DFT results

r²SCAN+rVV10 run on Rb2Sc2Bi2S (space group I4/mmm) finished: ρλ along the worst axis = 129 ×10⁻¹⁶ Ω m²
r2SCAN run on Al5Ru6Mo (space group Cmmm) finished: ρλ along the worst axis = 14.2 ×10⁻¹⁶ Ω m²
r2SCAN run on La3Ga (space group P21/m) finished: ρλ along the worst axis = 28.9 ×10⁻¹⁶ Ω m²
r2SCAN run on ordered Zr3In0.75Ga0.25 (space group P4/mmm) finished: ρλ along the worst axis = 18.4 ×10⁻¹⁶ Ω m²